compound, space group, system, method, remark, result
wurtzite GaN, P63mc, "Cd on Ga's site next to S on N's site, charge 0, atom: Ga with 3 N at 1.91 to 1.92 Å and 1 S at 2.22 Å, 2.2 Å from the defect", r2SCAN ΔSCF, "such values missed their lab check, which had only other elements", core-level Ga 2p binding-energy shift (relative to the perfect crystal) 0.34 eV; initial-state part of the Ga 2p shift (relative to the perfect crystal) 0.47 eV; final-state (screening) part of the Ga 2p shift (relative to the perfect crystal) -0.13 eV
amorphous oxide of In and Ga in the atomic ratio 1:5, -, "Ga atom (neighbours O at 1.78, 1.85 and 1.95 Å; H at 1.53 Å; nearest metal Ga at 3.17 Å; 1.53 Å from the defect) at an O vacancy holding two H (charge 0; as two H on metals; the missing O was bonded to 1 In and 2 Ga; nearest metals Ga at 1.6 Å, Ga at 2.1 Å, In at 2.4 Å, Ga at 3.2 Å and Ga at 3.6 Å)", r2SCAN ΔSCF, not checked against measurements; a learned potential made the glass, core-level Ga 2p binding-energy shift (relative to its element's mean in the defect-free film) -0.85 eV
amorphous Ga-Zn oxide (Ga:Zn = 2:1), -, "Ga atom (neighbours O at 1.88, 1.89, 1.91 and 2.34 Å; H at 1.58 Å; nearest metal Zn at 2.75 Å; 1.58 Å from the defect) at interstitial H (charge -1; as H on metal; nearest metals Ga at 1.6 Å, Zn at 1.9 Å, Ga at 3.0 Å, Ga at 3.3 Å and Ga at 3.6 Å)", HSE06 ΔSCF on r2SCAN geometries, "not checked against measurements; a learned potential made the glass; usually not the lowest form at this charge; includes a lasting rearrangement of the glass; without the cell's charged background, about 0.2 eV higher per unit of positive charge", core-level Ga 2p binding-energy shift (relative to its element's mean in the defect-free film) -0.01 eV
amorphous In-Ga-Zn oxide (In:Ga:Zn = 3:2:1), -, metal with a share of the trapped electrons at an O vacancy holding one H (charge -1; with two electrons trapped on metals), r2SCAN ΔSCF, "not checked against measurements; a learned potential made the glass; without the cell's charged background, about 0.2 eV higher per unit of positive charge; most sites may ionize in a larger cell; some sites include a lasting rearrangement of the glass; most sites are probably less stable than at charge +1", "core-level Ga 2p binding-energy shift (relative to its element's mean in the defect-free film, mean over 18 sites where that is Ga) -0.44 eV; core-level Ga 2p binding-energy shift (relative to its element's mean in the defect-free film, lowest of 18 sites where that is Ga) -0.91 eV; core-level Ga 2p binding-energy shift (relative to its element's mean in the defect-free film, highest of 18 sites where that is Ga) 0.07 eV; core-level Ga 2p binding-energy shift (relative to its element's mean in the defect-free film, mean over the 13 sites where it's bonded to 3 O) -0.51 eV; core-level Ga 2p binding-energy shift (relative to its element's mean in the defect-free film, mean over the 3 sites where it's bonded to 4 O) -0.14 eV; core-level In 3d binding-energy shift (relative to its element's mean in the defect-free film, mean over 39 sites where that is In) -0.43 eV"
amorphous oxide of Ga and Zn in the atomic ratio 5:1, -, "Ga atom (neighbours O at 1.86, 1.95, 1.98 and 2.25 Å; H at 1.55 Å; nearest metal Ga at 3.02 Å; 1.55 Å from the defect) at an O vacancy holding one H (charge -1; as H on metal; the missing O was bonded to 3 Ga; nearest metals Ga at 1.9 Å, Ga at 2.0 Å, Ga at 2.5 Å, Ga at 2.9 Å and Zn at 3.0 Å)", HSE06 ΔSCF on r2SCAN geometries, "not checked against measurements; a learned potential made the glass; metals trap two of the electrons; includes a lasting rearrangement of the glass; without the cell's charged background, about 0.2 eV higher per unit of positive charge", core-level Ga 2p binding-energy shift (relative to its element's mean in the defect-free film) -0.20 eV
SiO2 on polar GaN surfaces, -, Ga atom (bonded to 1 F at 1.78 Å and 3 N at 1.93 to 1.95 Å; bonded to the added F; 0.8 Å into the GaN from the interface at the Ga face (0001) of GaN) at a Ga dangling bond (backed by three N) with added F (charge 0; at the interface at the Ga face (0001) of GaN) in a stack, HSE06 ΔSCF, atoms' shifts narrowly missed their lab check; one small model of the interface, core-level Ga 2p binding-energy shift (relative to the same atom without the defect) 0.46 eV
InGaZnO4 quenched into the amorphous state at 3 K ps⁻¹, -, "Ga atom (with a share of the trapped electrons; neighbours O at 1.86, 1.91 and 1.95 Å; nearest metal Ga at 2.35 Å; 1.95 Å from the defect) at an O vacancy holding one H (charge -1; as H on metal; the missing O was bonded to 3 Ga; nearest metals Ga at 1.7 Å, Ga at 2.0 Å, Ga at 2.2 Å, Ga at 3.0 Å and Zn at 3.3 Å)", LAK ΔSCF on r2SCAN geometries, "not checked against measurements; a learned potential made the glass; metals trap two of the electrons, and in HSE06 such forms are almost never as stable as charge +1; without the cell's charged background, about 0.2 eV higher per unit of positive charge", core-level Ga 2p binding-energy shift (relative to its element's mean in the defect-free film) -0.19 eV
amorphous In-Ga oxide (In:Ga = 2:1), -, "Ga atom (neighbours O at 1.83, 1.90 and 1.92 Å; H at 1.59 Å; nearest metal In at 3.18 Å; 1.59 Å from the defect) at an O vacancy holding two H (charge +2; as one H on metal and a hydroxyl; the missing O was bonded to 1 In and 2 Ga; nearest metals Ga at 2.0 Å, Ga at 2.1 Å, In at 2.4 Å, In at 3.0 Å and Ga at 3.7 Å)", r2SCAN ΔSCF, "not checked against measurements; a learned potential made the glass; without the cell's charged background, about 0.2 eV higher per unit of positive charge", core-level Ga 2p binding-energy shift (relative to its element's mean in the defect-free film) 0.23 eV